Relaxed structures from a DFT study of interstitial O at the As core of the Frank partial of vacancy type in GaAs (F-43m)

They can include metastable forms and reference structures, such as a clean host or a free molecule. Learned potentials proposed many of the starting structures, and made any amorphous part.

The defect in the dipole's cell (As308Ga308O), relaxed in r2SCAN:
617
Lattice="21.3215 -21.2769 -1.8854 20.0624 21.2769 1.9412 0 0 16.0337" pbc="T T T"
Ga 26.292 -11.043 0.03
As 26.295 -8.585 0.036
Ga 28.541 -7.615 0.013
As 33.071 -7.457 0.037
Ga 7.866 -6.642 0.038
As 28.515 -5.207 0.026
Ga 24.012 -4.545 0.045
As 7.914 -4.173 0.023
Ga 30.557 -3.882 0.04
Ga 10.277 -3.619 -0.041
Ga 3.354 -2.957 0.026
As 24.105 -2.11 0.044
Ga 29.546 -1.699 0.037
Ga 26.368 -1.225 0.025
As 3.496 -0.473 0.036
As 37.71 -0.355 0.047
As 19.106 -18.343 0.089
Ga 21.494 -17.581 0.09
As 21.587 -15.118 0.07
Ga 23.946 -14.34 0.058
Ga 16.948 -14.102 0.075
As 23.972 -11.876 0.05
As 17.004 -11.637 0.069
Ga 19.349 -10.949 0.064
Ga 12.432 -10.404 0.075
As 19.382 -8.5 0.062
As 12.448 -7.95 0.086
Ga 21.704 -7.755 0.054
Ga 14.816 -7.392 0.058
Ga 35.275 -6.261 0.055
As 21.712 -5.31 0.055
As 14.85 -4.961 0.06
Ga 17.194 -4.328 0.067
As 35.281 -3.734 0.052
Ga 37.639 -2.85 0.055
As 17.247 -1.908 0.09
Ga 19.561 -1.173 0.072
Ga 12.699 -0.588 0.09
Ga 14.945 2.109 0.217
As 12.587 1.744 0.855
O 10.439 4.329 1.743
Ga 9.514 7.501 1.778
As 7.376 6.178 1.937
As 14.09 7.7 1.938
As 9.552 9.984 1.884
Ga 11.683 11.328 1.92
Ga 27.469 -14.292 2.032
As 27.48 -11.79 2.041
Ga 29.695 -10.631 2.011
As 29.767 -8.165 2.032
Ga 25.155 -7.768 2.043
Ga 31.894 -6.783 2.044
As 25.155 -5.317 2.045
Ga 27.414 -4.387 2.031
As 31.891 -4.272 2.044
As 4.506 -3.837 2.027
Ga 6.894 -3.168 2.027
Ga 34.056 -2.933 2.049
As 27.731 -1.956 2.033
As 7.169 -0.658 2.012
As 34.067 -0.305 2.041
Ga 4.815 0.328 2.012
Ga 38.952 0.455 2.049
Ga 31.875 0.994 2.03
As 22.992 1.178 2.048
Ga 25.299 1.953 2.035
As 5.008 2.824 2.002
As 32.157 3.476 2.02
Ga 7.46 3.613 1.984
Ga 34.542 4.031 2.022
As 25.303 4.36 2.024
As 18.532 4.526 2.047
Ga 27.648 4.927 2.019
Ga 20.823 5.304 2.029
As 34.653 6.518 2.011
As 27.727 7.36 2.004
As 20.847 7.743 1.996
Ga 30.105 7.864 2.006
Ga 23.162 8.48 1.998
Ga 16.345 8.599 1.971
As 30.126 10.32 1.997
As 23.189 10.923 1.983
As 16.312 11.039 1.957
Ga 25.529 11.603 1.987
Ga 18.618 11.872 1.968
As 25.563 14.05 1.975
As 18.64 14.326 1.957
Ga 20.98 15.106 1.965
As 21.046 17.565 1.956
As 22.687 -18.406 2.095
Ga 17.938 -17.491 2.091
As 25.126 -15.15 2.064
As 18.065 -15.012 2.079
Ga 20.427 -14.278 2.075
As 20.482 -11.815 2.067
As 13.549 -11.336 2.068
Ga 22.819 -11.046 2.057
Ga 15.902 -10.718 2.072
As 22.845 -8.588 2.055
As 15.926 -8.268 2.072
As 8.961 -7.568 2.05
Ga 18.272 -7.623 2.067
Ga 11.31 -6.965 2.059
As 18.298 -5.186 2.071
As 11.325 -4.481 2.062
Ga 20.612 -4.454 2.062
Ga 13.734 -4.113 2.064
As 20.692 -2.018 2.064
As 13.706 -1.718 2.068
Ga 22.999 -1.249 2.052
Ga 16.083 -1.074 2.081
As 16.252 1.32 2.094
Ga 18.521 2.095 2.064
Ga 14.024 5.314 2.109
As 11.645 4.823 2.925
As 12.737 1.511 3.383
As 10.846 7.01 3.769
Ga 12.923 8.335 3.942
As 12.898 10.752 3.942
As 15.153 14.263 3.95
As 17.505 17.603 3.949
As 19.97 20.878 3.944
Ga 26.281 -11.041 4.047
As 26.287 -8.582 4.05
As 12.451 -7.938 4.041
Ga 28.52 -7.586 4.031
As 28.503 -5.187 4.041
Ga 30.555 -3.878 4.046
Ga 3.357 -2.957 4.023
Ga 29.543 -1.697 4.017
Ga 26.371 -1.231 4.048
As 3.504 -0.473 3.991
Ga 1.165 0.399 3.99
As 30.535 0.5 4.038
Ga 35.36 0.516 4.036
As 26.4 1.15 4.049
Ga 15.037 2.12 4.027
As 35.618 3.048 4.03
Ga 3.762 3.647 3.975
As 28.737 4.117 4.042
As 21.915 4.453 4.038
Ga 31.124 4.48 4.036
Ga 24.222 5.192 4.044
As 31.213 6.937 4.015
Ga 33.576 7.481 4.018
As 24.274 7.622 4.002
As 17.443 7.785 3.993
Ga 26.614 8.276 3.987
Ga 19.74 8.589 4.002
As 26.644 10.709 3.985
As 19.752 11.037 3.979
Ga 29.018 11.249 3.997
Ga 15.142 11.79 3.962
Ga 22.078 11.798 3.984
As 22.122 14.254 3.972
Ga 24.475 14.968 3.98
Ga 17.471 15.136 3.959
Ga 19.874 18.402 3.955
As 19.109 -18.343 4.098
Ga 21.497 -17.583 4.099
As 21.585 -15.12 4.082
Ga 23.942 -14.343 4.071
Ga 16.946 -14.107 4.08
As 23.966 -11.878 4.063
As 17.004 -11.642 4.073
Ga 19.35 -10.951 4.071
Ga 12.439 -10.392 4.057
As 19.384 -8.501 4.069
Ga 21.706 -7.757 4.061
As 33.072 -7.454 4.054
Ga 14.816 -7.372 4.081
Ga 7.861 -6.637 4.055
Ga 35.275 -6.257 4.064
As 21.716 -5.311 4.063
As 14.842 -4.936 4.088
Ga 24.017 -4.547 4.052
Ga 17.192 -4.325 4.075
As 7.903 -4.165 4.056
As 35.281 -3.732 4.053
Ga 37.639 -2.848 4.064
As 24.107 -2.113 4.058
As 17.249 -1.905 4.064
Ga 19.562 -1.166 4.057
Ga 12.708 -0.783 4.124
As 37.71 -0.352 4.051
Ga 8.251 0.105 4.138
As 19.564 1.265 4.092
Ga 21.863 2.018 4.051
As 8.568 2.606 4.051
As 15.162 4.516 4.088
Ga 17.431 5.352 4.052
Ga 10.272 -3.646 4.168
Ga 11.022 2.999 4.427
As 10.355 -1.227 4.808
Ga 28.614 1.828 4.801
Ga 9.538 7.394 5.845
As 7.353 6.159 5.908
As 9.581 9.921 5.864
Ga 11.682 11.331 5.946
As 27.488 -11.8 6.045
Ga 29.705 -10.642 5.984
As 29.77 -8.171 6.021
As 4.471 -3.85 6.036
As 27.749 -1.952 6.049
As 34.127 -0.334 6.049
Ga 4.668 0.34 6.021
Ga 31.934 0.873 6.039
Ga 25.224 1.913 6.042
As 4.952 2.824 5.991
As 32.153 3.413 6.028
Ga 7.376 3.604 6.011
Ga 34.526 4.022 6.032
As 25.343 4.342 6.029
Ga 27.673 5.062 6.024
Ga 20.812 5.294 6.044
As 34.651 6.51 6.024
As 14.013 7.537 5.959
As 27.713 7.458 6.011
As 20.862 7.736 6.002
Ga 30.109 7.883 6.013
Ga 16.266 8.525 5.993
Ga 23.173 8.482 6.005
As 30.135 10.336 6.004
As 23.192 10.923 5.99
As 16.29 10.987 5.97
Ga 25.536 11.585 5.995
Ga 18.598 11.848 5.979
As 25.564 14.038 5.987
As 18.631 14.31 5.966
Ga 20.973 15.098 5.972
As 21.046 17.561 5.96
As 22.689 -18.406 6.109
Ga 17.933 -17.489 6.097
As 25.136 -15.148 6.076
As 18.061 -15.01 6.087
Ga 20.422 -14.276 6.083
Ga 27.492 -14.309 6.052
As 20.48 -11.813 6.076
As 13.539 -11.316 6.075
Ga 22.815 -11.043 6.067
Ga 15.9 -10.731 6.077
As 22.843 -8.585 6.066
As 15.927 -8.287 6.073
Ga 25.153 -7.763 6.055
As 8.976 -7.575 6.056
Ga 18.271 -7.628 6.074
Ga 11.361 -7.093 6.073
Ga 31.89 -6.77 6.05
As 25.155 -5.312 6.058
As 18.294 -5.193 6.076
As 11.414 -4.665 6.078
Ga 20.607 -4.461 6.067
Ga 27.414 -4.381 6.05
As 31.887 -4.259 6.054
Ga 13.749 -4.014 6.094
Ga 6.838 -3.169 6.057
Ga 34.07 -2.946 6.058
As 20.664 -2.026 6.069
As 13.86 -1.57 6.129
Ga 22.975 -1.26 6.059
Ga 16.208 -1.031 6.085
As 6.926 -0.639 6.074
Ga 38.96 0.454 6.056
As 22.946 1.167 6.053
As 16.061 1.373 6.13
Ga 18.393 2.11 6.08
As 18.511 4.537 6.073
Ga 13.912 5.087 6.095
As 12.157 3.412 6.503
As 10.388 -1.189 7.335
Ga 28.615 1.83 7.274
As 10.705 6.878 7.869
As 12.877 10.67 7.947
Ga 28.536 -7.608 8.04
As 7.918 -4.174 8.04
Ga 10.282 -3.62 7.979
Ga 3.354 -2.957 8.041
Ga 26.368 -1.225 8.042
As 3.496 -0.472 8.049
Ga 8.337 0.206 7.953
Ga 1.159 0.398 8.028
As 30.535 0.501 8.039
As 26.402 1.155 8.037
As 8.585 2.828 8.037
As 35.616 3.045 8.036
Ga 3.767 3.652 7.996
As 28.736 4.125 8.012
As 21.925 4.45 8.042
Ga 31.125 4.481 8.017
Ga 24.229 5.191 8.017
As 31.213 6.939 8.016
Ga 33.573 7.495 8.022
As 24.274 7.621 8.014
As 17.459 7.783 7.991
Ga 12.837 8.21 7.951
Ga 26.613 8.273 8.033
Ga 19.751 8.586 7.998
As 26.642 10.706 8.011
As 19.754 11.034 7.984
Ga 29.013 11.247 8.007
Ga 15.114 11.761 7.965
Ga 22.078 11.794 7.991
As 15.144 14.247 7.957
As 22.114 14.248 7.98
Ga 24.463 14.958 7.984
Ga 17.465 15.129 7.966
As 17.505 17.601 7.956
Ga 19.879 18.403 7.962
As 19.994 20.881 7.95
As 19.099 -18.343 8.102
Ga 21.482 -17.579 8.1
As 21.583 -15.116 8.087
Ga 23.941 -14.336 8.077
Ga 16.948 -14.102 8.092
As 23.969 -11.874 8.069
As 17.004 -11.637 8.085
Ga 26.287 -11.04 8.052
Ga 19.35 -10.949 8.081
Ga 12.432 -10.405 8.092
As 26.292 -8.582 8.056
As 19.382 -8.499 8.079
As 12.449 -7.95 8.102
Ga 21.704 -7.755 8.071
As 33.07 -7.451 8.056
Ga 14.818 -7.393 8.072
Ga 7.868 -6.643 8.055
Ga 35.275 -6.26 8.073
As 21.712 -5.309 8.072
As 28.511 -5.202 8.05
As 14.851 -4.962 8.072
Ga 24.013 -4.545 8.062
Ga 17.195 -4.328 8.082
Ga 30.555 -3.878 8.061
As 35.28 -3.733 8.069
Ga 37.639 -2.851 8.072
As 24.105 -2.11 8.061
As 17.248 -1.909 8.104
Ga 29.544 -1.696 8.056
Ga 19.562 -1.173 8.086
Ga 12.715 -0.607 8.101
As 37.709 -0.355 8.062
Ga 35.359 0.515 8.061
As 19.57 1.258 8.055
Ga 21.867 2.016 8.058
As 15.132 4.519 8.128
Ga 17.403 5.353 8.087
Ga 14.972 2.113 8.236
Ga 10.716 4.381 8.191
As 12.623 1.719 8.877
Ga 9.474 7.571 9.83
As 9.534 10.03 9.907
Ga 11.685 11.338 9.939
Ga 29.69 -10.627 10.047
As 4.505 -3.838 10.043
Ga 6.894 -3.172 10.04
As 7.169 -0.659 10.023
Ga 4.809 0.315 10.027
Ga 31.875 0.994 10.047
As 4.962 2.817 10.018
As 32.157 3.477 10.037
Ga 7.369 3.606 10.02
Ga 34.542 4.031 10.039
As 25.302 4.36 10.041
Ga 27.648 4.927 10.037
Ga 20.833 5.303 10.047
As 7.36 6.184 9.959
As 34.653 6.518 10.028
As 27.727 7.36 10.021
As 14.099 7.655 9.95
As 20.853 7.742 10.013
Ga 30.105 7.863 10.022
Ga 23.166 8.48 10.015
Ga 16.344 8.586 9.986
As 30.127 10.32 10.013
As 23.191 10.924 10
As 16.311 11.027 9.973
Ga 25.531 11.604 10.004
Ga 18.616 11.867 9.984
As 25.565 14.051 9.991
As 18.639 14.323 9.973
Ga 20.979 15.104 9.982
As 21.045 17.564 9.972
As 22.662 -18.409 10.107
Ga 17.937 -17.491 10.109
As 25.12 -15.148 10.082
As 18.064 -15.012 10.096
Ga 20.425 -14.278 10.093
Ga 27.467 -14.29 10.06
As 20.481 -11.814 10.085
As 27.475 -11.788 10.062
As 13.549 -11.337 10.085
Ga 22.817 -11.046 10.076
Ga 15.902 -10.717 10.089
As 22.843 -8.587 10.074
As 15.925 -8.267 10.089
As 29.764 -8.162 10.059
Ga 25.152 -7.767 10.063
As 8.962 -7.571 10.066
Ga 18.272 -7.622 10.084
Ga 11.311 -6.967 10.076
Ga 31.893 -6.782 10.064
As 25.153 -5.316 10.064
As 18.297 -5.185 10.087
As 11.327 -4.484 10.081
Ga 20.611 -4.454 10.078
Ga 27.411 -4.384 10.054
As 31.89 -4.271 10.064
Ga 13.738 -4.123 10.079
Ga 34.056 -2.933 10.067
As 20.691 -2.017 10.081
As 27.729 -1.953 10.055
As 13.712 -1.731 10.087
Ga 22.997 -1.249 10.069
Ga 16.086 -1.08 10.098
As 34.066 -0.305 10.058
Ga 38.948 0.454 10.064
As 22.991 1.178 10.064
As 16.264 1.311 10.116
Ga 25.299 1.953 10.051
Ga 18.529 2.091 10.083
As 18.547 4.521 10.066
Ga 14.001 5.261 10.147
As 11.576 4.745 10.563
As 12.756 1.466 11.386
As 10.852 6.878 11.701
Ga 12.898 8.281 11.927
As 12.893 10.714 11.948
Ga 3.35 -2.965 12.037
Ga 29.543 -1.696 12.036
As 3.492 -0.482 12.002
Ga 1.155 0.394 12.004
Ga 15.039 2.104 12.048
As 8.545 2.599 12.035
As 35.617 3.048 12.048
Ga 3.721 3.652 11.991
As 31.213 6.937 12.033
Ga 33.577 7.48 12.035
As 24.275 7.622 12.021
As 17.447 7.778 12.006
Ga 26.614 8.275 12.005
Ga 19.742 8.586 12.017
As 26.644 10.708 12.002
As 19.752 11.034 11.995
Ga 29.019 11.247 12.014
Ga 15.133 11.773 11.974
Ga 22.078 11.796 12.001
As 15.149 14.25 11.964
As 22.121 14.252 11.988
Ga 24.475 14.966 11.996
Ga 17.467 15.129 11.975
As 17.502 17.598 11.965
Ga 19.87 18.398 11.971
As 19.965 20.875 11.957
As 19.107 -18.344 12.117
Ga 21.494 -17.584 12.122
As 21.583 -15.12 12.1
Ga 23.941 -14.345 12.092
Ga 16.946 -14.107 12.098
As 23.965 -11.879 12.082
As 17.003 -11.642 12.091
Ga 19.349 -10.95 12.089
Ga 26.279 -11.042 12.068
Ga 12.439 -10.393 12.074
As 26.286 -8.582 12.069
As 19.382 -8.5 12.087
As 12.451 -7.939 12.058
Ga 21.705 -7.756 12.079
Ga 28.519 -7.587 12.056
As 33.075 -7.466 12.065
Ga 14.816 -7.373 12.1
Ga 7.859 -6.644 12.069
Ga 35.276 -6.262 12.078
As 21.713 -5.311 12.08
As 28.502 -5.188 12.062
As 14.841 -4.937 12.109
Ga 24.014 -4.546 12.071
Ga 17.191 -4.326 12.094
As 7.901 -4.174 12.067
Ga 30.555 -3.878 12.066
As 35.281 -3.735 12.068
Ga 37.638 -2.85 12.08
As 24.105 -2.112 12.076
As 17.248 -1.907 12.085
Ga 19.561 -1.167 12.077
Ga 26.369 -1.229 12.066
As 37.709 -0.353 12.068
Ga 8.242 0.098 12.147
As 30.535 0.5 12.056
Ga 35.36 0.516 12.053
As 26.399 1.152 12.066
As 19.567 1.263 12.113
Ga 21.865 2.018 12.071
As 28.737 4.117 12.06
As 15.177 4.498 12.105
As 21.918 4.452 12.059
Ga 31.124 4.479 12.053
Ga 24.224 5.192 12.063
Ga 17.437 5.345 12.065
Ga 10.268 -3.65 12.186
Ga 12.711 -0.807 12.152
Ga 11.029 3.042 12.22
As 10.35 -1.232 12.823
Ga 28.614 1.828 12.818
Ga 9.586 7.323 13.848
As 7.359 6.137 13.921
As 9.602 9.87 13.863
Ga 11.686 11.314 13.949
Ga 29.726 -10.679 13.995
As 29.779 -8.198 14.032
Ga 4.652 0.327 14.031
As 4.904 2.812 13.986
As 32.154 3.413 14.045
Ga 7.302 3.577 13.974
As 25.344 4.342 14.049
Ga 27.673 5.061 14.042
As 34.651 6.51 14.042
As 14.006 7.529 13.954
As 27.713 7.458 14.029
As 20.859 7.734 14.02
Ga 30.109 7.883 14.031
Ga 16.26 8.518 13.998
Ga 23.171 8.48 14.022
As 30.134 10.335 14.022
As 23.19 10.921 14.007
As 16.286 10.981 13.983
Ga 25.534 11.582 14.012
Ga 18.594 11.843 13.994
As 25.562 14.035 14.004
As 18.628 14.306 13.982
Ga 20.97 15.094 13.988
As 21.04 17.556 13.976
As 22.694 -18.407 14.129
Ga 17.935 -17.49 14.117
As 25.142 -15.153 14.091
As 18.061 -15.01 14.105
Ga 20.422 -14.277 14.102
Ga 27.501 -14.319 14.066
As 20.479 -11.814 14.094
As 27.495 -11.81 14.058
As 13.539 -11.316 14.092
Ga 22.814 -11.044 14.085
Ga 15.9 -10.731 14.095
As 22.842 -8.585 14.083
As 15.927 -8.287 14.092
Ga 25.151 -7.763 14.073
As 8.974 -7.576 14.074
Ga 18.27 -7.628 14.092
Ga 11.359 -7.095 14.09
Ga 31.892 -6.782 14.062
As 25.154 -5.312 14.075
As 18.293 -5.193 14.095
As 11.412 -4.669 14.095
Ga 20.606 -4.46 14.085
Ga 27.412 -4.379 14.068
As 31.891 -4.269 14.068
Ga 13.747 -4.017 14.117
As 4.462 -3.858 14.052
Ga 6.828 -3.187 14.065
Ga 34.071 -2.95 14.074
As 20.663 -2.026 14.088
As 27.748 -1.95 14.067
Ga 22.974 -1.26 14.078
Ga 16.204 -1.034 14.106
As 6.904 -0.665 14.067
As 34.127 -0.336 14.066
Ga 38.959 0.452 14.074
Ga 31.935 0.873 14.056
As 22.946 1.167 14.073
Ga 25.225 1.913 14.061
Ga 18.391 2.108 14.1
Ga 34.527 4.022 14.05
As 18.507 4.535 14.093
Ga 13.895 5.081 14.079
Ga 20.809 5.292 14.064
As 13.856 -1.575 14.162
As 16.059 1.369 14.155
As 12.138 3.38 14.332
As 10.376 -1.191 15.347
Ga 28.616 1.829 15.292
Ga 8.297 0.169 15.941
Ga 10.586 4.235 15.931
As 10.787 6.805 15.87
Ga 12.845 8.219 15.945
Ga 1.161 0.398 16.047
As 8.486 2.745 15.951
Ga 3.776 3.646 16.026
As 28.737 4.124 16.029
Ga 31.126 4.481 16.034
Ga 24.227 5.191 16.035
As 31.213 6.939 16.034
Ga 33.573 7.495 16.039
As 24.272 7.621 16.032
As 17.446 7.783 16.006
Ga 26.612 8.272 16.05
Ga 19.743 8.583 16.013
As 12.88 10.675 15.958
As 26.64 10.705 16.028
As 19.75 11.03 16.001
Ga 29.012 11.246 16.024
Ga 15.116 11.764 15.978
Ga 22.074 11.79 16.008
As 15.145 14.248 15.972
As 22.109 14.243 15.996
Ga 24.458 14.951 16.001
Ga 17.466 15.13 15.982
As 17.505 17.601 15.972
Ga 19.879 18.402 15.98
As 19.993 20.88 15.969
As 30.536 0.5 16.055
Ga 35.36 0.514 16.078
As 26.402 1.155 16.054
As 19.569 1.258 16.075
Ga 21.866 2.016 16.077
As 35.617 3.045 16.055
As 21.922 4.45 16.062
As 15.101 4.517 16.126
Ga 17.382 5.353 16.099
